First-principles data

niobium subcarbide, (010)-oriented film, ~8 Å thick, outermost Nb replaced by Zr by rev-vdW-DF2 -> workfunction 3.18 eV
ScMnPt2 in I4/mmm, #139, (1 0 0) surface plane, film 4.1 angstroms in thickness by DFT-r2SCAN -> E_surf 1.59 J/m^2
Mg2CuAs2O8 in P-1, #2, V_O^0 defect (site 4 of 4), 26-atom supercell by DFT-PBEsol -> total magnetization of the cell 2 μB, max. atomic spin moment ms 0.614 μB
RuCo3NiAg3 in P1, #1 by DFT-r2SCAN (remark: doubtful) -> V/N 13.8 Å3/atom
Hf4SiC2 in Cmcm by DFT-HSE06 -> E_f -0.90 eV per atom
RbScGeBr6 in P312, #149, Ti_Sc defect, 1/6 substitution by DFT-HSE06 -> calculated HOMO-LUMO energy gap ΔEHL 2.536 eV, total magnetization of the cell 1 μB, max. atomic spin moment ms 0.919 μB
Ge2Te3 in R-3m, #166 by DFT-r2SCAN -> calculated bandgap energy 0.00 eV
GaAl5P6 in P-4m2, #115, B_Al defect (site 3 of 3), 1/20 substitution by DFT-r2SCAN -> length of lattice vector a 3.847 Å, unit cell dimension c 16.28 Å, ⟨d⟩ from the doped site to its 4 NNs 2.081 Å, lattice volume change on a per-atom basis -2.077 %
ScZrSnC in P-3m1, neutral Sn vacancy, 32-atom cell, from the pure elements by PET-OMat-S (machine-learned potential) -> ΔEf 1.95 eV
K2PdO2 in Cmc21, #36 by HLE16 -> calculated width of the largest electronic gap close to EF 1.535 eV, calculated HOMO-LUMO energy gap ΔEHL 1.535 eV
SrIn2SnO6 in R-3, #148, (11-20) surface plane, film 11.1 angstroms in thickness by DFT-PBEsol -> electron affinity χ 4.67 eV
Pt4PdS8 in R-3m, #166, V_Pt^0 defect (site 2 of 2), 26-atom supercell by DFT (LDA) -> N(E) within ~0.4 eV of EF 0.230 states/eV per atom
YAuSi, (001)-oriented film, ca. 12 Å thick, in the ordered crystal's own setting, outermost Y sites occupied by Gd by DFT-HSE06 -> total magnetic moment per atom 0.85 μ_B/atom
Mg6CuZn in I4/mmm, #139, (1 0 0) surface plane, film 8.8 angstroms in thickness by DFT-r2SCAN -> mean nearest-neighbor separation 2.816 Å, geometric slab thickness excluding atomic radii 6.942 Å, smallest interatomic separation 2.606 Å
PtAl, (110)-oriented film, ~9 Å thick, outermost Al replaced by In by optB88-vdW -> workfunction 4.21 eV
CoCuSn4 in R-3m, (11-20) surface, 4.4 Å film by DFT-HSE06 -> workfunction 4.30 eV